Simulation summary

Formula	Case	Theory	Remark	Result
Si dangling bond (backed by two N and one O) with As in place of the Si near the interface of SiO2 on Si3N4	at a depth of 0.7 Å in amorphous Si3N4 from interface 2	TASK	one site in one model; the same calculation in HSE06 missed its lab check	transition level above valence band of amorphous Si3N4 (0/-1) 1.90 eV; transition level above valence band of amorphous Si3N4 (-1/-2) 3.16 eV
N vacancy near the interface of Si3N4 on polar GaN surfaces	6.0-Å depth in GaN relative to interface 2, (000-1) (N-polar) GaN face adjoining Si3N4, bonded to 4 Ga atoms	HSE06	one site in one model; this method missed its lab check	transition level above valence band of amorphous Si3N4 (+1/0) 2.84 eV; transition level below conduction band of amorphous Si3N4 (+1/0) 1.60 eV; transition level above valence band of GaN (0/-1) 3.19 eV; transition level below conduction band of GaN (0/-1) 0.02 eV; transition level above valence band of amorphous Si3N4 (0/-1) 2.94 eV; transition level below conduction band of amorphous Si3N4 (0/-1) 1.50 eV